First-principles data

At the RPBE ΔSCF on r²SCAN+rVV10 geometries level, a surface Ti atom (bonded to 5 N, and to Cl of the adsorbate; level with the adsorbate-free surface's top heavy atom; one of 2 alike) beside the adsorbed product of the step TiCl4 → TiCl3* + Cl* on bare, unpassivated (100) TiN (coverage 0.86 per nm²) (remark: its lab check passed, but had no case like this; not fully relaxed in its magnetic state; its calibration, in a metal, may not carry over; the product may have lower forms) shows a core-level Ti 2p3/2 binding energy (from the Fermi level, calibrated to one measured line) of 454.85 eV. At the HSE06 on r²SCAN geometries level, a Zn atom (bonded to 4 O; 3.79 Å from the defect) at interstitial H (charge -1; as a hydroxyl; nearest metals Zn at 2.4 Å, Zn at 2.4 Å, Zn at 2.7 Å, Zn at 2.9 Å and Ga at 3.3 Å) in amorphous Ga-Zn oxide (Ga:Zn = 1:2) (remark: such values missed their lab check; a learned potential made the glass; metals trap two of the electrons, and in HSE06 such forms are almost never as stable as charge +1; includes a lasting rearrangement of the glass) shows a quadrupole coupling C_Q of ⁶⁷Zn of 34.0 MHz. According to LAK on r²SCAN geometries, an O atom (bonded to 4 In; 3.52 Å from the defect) at an O vacancy holding one H (charge +1; as H on metal; the missing O was bonded to 2 In and 1 Ga; nearest metals Ga at 1.9 Å, In at 2.1 Å, In at 2.7 Å, In at 3.3 Å and In at 3.5 Å) in amorphous ternary oxide containing indium and gallium in a mole ratio of 2 to 1 (remark: such values missed their lab check; a learned potential made the glass) has a quadrupole coupling C_Q of ¹⁷O of -2.48 MHz. According to HSE06-D3(BJ)//r²SCAN+rVV10, the etch step (*Si)SiH3 + *Si-H → *Si-*Si + SiH4(g) (SiH4 leaving, with a neighbour's H; once the site has reacted with 2 H2) on H-terminated Si(110) (one H per surface Si atom) (1.25 nm² cell) (remark: r2SCAN+rVV10 missed its lab check on barriers; a higher saddle may lie on the way; the saddle covers only part of the step) has an activation barrier of 1.67 eV.